DFT results

Fe4Ir [I4/m] | optB86b-vdW | net magnetization 2.16 Bohr magnetons per atom